According to r2SCAN+D3(BJ), Br3Sb in P-1, triclinic (1 GPa) has a calculated band gap of 2.77 eV.
At the GW (G0W0@r2SCAN) level, CaHg2Zn2Se5 in I-4m2 shows a calculated band gap of 1.33 eV.
According to r2SCAN+rVV10, LuNaO2 in P63/mmc, hexagonal (uniaxial strain ∥ [1-100]: +2%, transverse dimensions constant) has a calculated band gap of 3.95 eV.
At the DFT-LDA level, InSc3SeTe5 in R3m, rhombohedral shows a calculated band gap of 0.00 eV.
According to HSE06 hybrid DFT, BNb2Sb in P63/mmc, hexagonal has a calculated band gap of 0.00 eV.
At the PBEsol+D3 level, In2PSb in P3m1, trigonal shows a calculated band gap of 0.00 eV.
At the DFT-LDA level, SrCd2PbTeSe3 in Pm shows a calculated band gap of 0.96 eV.
At the DD-RSH-CAM level, BeHgS2Se2Zn2 in P2, monoclinic shows a calculated band gap of 2.49 eV.
According to MS2, N3RuTaV in P3, trigonal has a calculated band gap of 0.00 eV.
According to HISS, RuCo2Ni2 in R-3m has a calculated band gap of 0.00 eV.
According to HSE06 hybrid DFT, half-Heusler AsCoTi has a calculated band gap of 1.75 eV.
According to HSEsol, CsP3Zn4 in P4/mmm, tetragonal (+1.2% axial strain in the [001] direction) has a calculated band gap of 0.87 eV.
At the r2SCAN meta-GGA level, Al2BiSbTi8 in P-1, triclinic shows a calculated band gap of 0.00 eV.
At the HSE06 hybrid DFT level, MgO2Zn in Pmmn, orthorhombic shows a calculated band gap of 4.12 eV. In experiments on Mg0.5Zn0.5O (alloy), the band gap is 4.5 eV (film).
At the r2SCAN+rVV10 level, Ag2Cl6Zr in R-3, rhombohedral shows a calculated band gap of 2.93 eV.
According to WC, ZrPd2Cd in Fm-3m (on the lattice of ZrPd2In) has a calculated band gap of 0.00 eV.